{"compound": "a-InGaZnO4 model prepared by cooling at 3 K/ps", "system": "O atom (bonded to 1 In, 1 Ga and 2 Zn; 2.94 Å from the defect) at an O vacancy (charge 0; the missing O was bonded to 2 Ga and 1 Zn; nearest metals Zn at 1.4 Å, Ga at 1.6 Å, Ga at 2.6 Å, Ga at 3.2 Å and Zn at 3.5 Å)", "method": "r2SCAN", "remark": "such values missed their lab check; a learned potential made the glass", "quadrupole coupling C_Q of ¹⁷O [MHz]": -2.37, "field-gradient asymmetry η": 0.85}